[r²SCAN] VScO4 [Cmcm], (112) slab, on: cation: energy of adsorption of H2O at a metal or metalloid ion site = -0.91 eV, energy of adsorption of NH3 at a metal or metalloid ion site = -0.96 eV, relative energy of adsorption ΔE_ad(H2O) − ΔE_ad(NH3) at a surface metal or metalloid ion = 0.05 eV
[r²SCAN] CaGeB2O6 [R-3c], (01-18) slab: energy of adsorption of H2O at a metal or metalloid ion site = -0.94 eV, energy of adsorption of NH3 at a metal or metalloid ion site = -1.25 eV, relative energy of adsorption ΔE_ad(H2O) − ΔE_ad(NH3) at a surface metal or metalloid ion = 0.31 eV
[r²SCAN+U] hollandite-type MnO2, (100) slab, on: cation: energy of adsorption of H2O at a metal or metalloid ion site = -1.88 eV, energy of adsorption of NH3 at a metal or metalloid ion site = -1.75 eV, relative energy of adsorption ΔE_ad(H2O) − ΔE_ad(NH3) at a surface metal or metalloid ion = -0.13 eV
[r²SCAN] CoGa3B4O12 [P-1], (411) slab: energy of adsorption of H2O at a metal or metalloid ion site = -1.65 eV, energy of adsorption of NH3 at a metal or metalloid ion site = -2.22 eV, relative energy of adsorption ΔE_ad(H2O) − ΔE_ad(NH3) at a surface metal or metalloid ion = 0.58 eV
[r²SCAN] β-Ga2O3 [C2/m], (100) slab, on: cation: energy of adsorption of H2O at a metal or metalloid ion site = -0.65 eV, energy of adsorption of NH3 at a metal or metalloid ion site = -0.82 eV, relative energy of adsorption ΔE_ad(H2O) − ΔE_ad(NH3) at a surface metal or metalloid ion = 0.17 eV
[r²SCAN+U] Mn35Sb2O40 [P-1], (001) slab, on: cation (remark: with the H2O split): energy of adsorption of H2O at a metal or metalloid ion site = -0.73 eV, relative energy of adsorption ΔE_ad(CO) − ΔE_ad(H2O) at a surface metal or metalloid ion = 0.42 eV
[r²SCAN] HfMnO3 [R-3], (0001) slab, on: cation: energy of adsorption of H2O at a metal or metalloid ion site = -0.79 eV, energy of adsorption of NH3 at a metal or metalloid ion site = -0.95 eV, relative energy of adsorption ΔE_ad(H2O) − ΔE_ad(NH3) at a surface metal or metalloid ion = 0.16 eV
[r²SCAN] Ta2O5 [C2/m], (100) surface, on: cation: energy of adsorption of H2O at a metal or metalloid ion site = -0.89 eV, energy of adsorption of NH3 at a metal or metalloid ion site = -1.19 eV, relative energy of adsorption ΔE_ad(H2O) − ΔE_ad(NH3) at a surface metal or metalloid ion = 0.30 eV
[r²SCAN] Sr6PtTi5O18 [C2/m], (10-1) surface, on: cation (remark: with the H2O split): energy of adsorption of H2O at a metal or metalloid ion site = -1.57 eV
[r²SCAN] delafossite GaCuO2 [R-3m], (01-12) slab, on: cation: energy of adsorption of H2O at a metal or metalloid ion site = -0.69 eV, energy of adsorption of NH3 at a metal or metalloid ion site = -0.92 eV, relative energy of adsorption ΔE_ad(H2O) − ΔE_ad(NH3) at a surface metal or metalloid ion = 0.23 eV
[r²SCAN+U] Ti2MnO6 [Pnnm], (100) slab: energy of adsorption of H2O at a metal or metalloid ion site = -1.14 eV, energy of adsorption of NH3 at a metal or metalloid ion site = -1.29 eV, relative energy of adsorption ΔE_ad(H2O) − ΔE_ad(NH3) at a surface metal or metalloid ion = 0.15 eV
[r²SCAN] ordered Zr0.0625Ti0.9375O2 [I-4m2], (100) slab, on: cation: energy of adsorption of H2O at a metal or metalloid ion site = -0.82 eV, energy of adsorption of NH3 at a metal or metalloid ion site = -1.11 eV, relative energy of adsorption ΔE_ad(H2O) − ΔE_ad(NH3) at a surface metal or metalloid ion = 0.29 eV
[r²SCAN] PtYAsO6 [P-31c], (10-12) slab, on: cation (remark: with the H2O split): energy of adsorption of H2O at a metal or metalloid ion site = -2.14 eV, relative energy of adsorption ΔE_ad(H2O) − ΔE_ad(NH3) at a surface metal or metalloid ion = 0.27 eV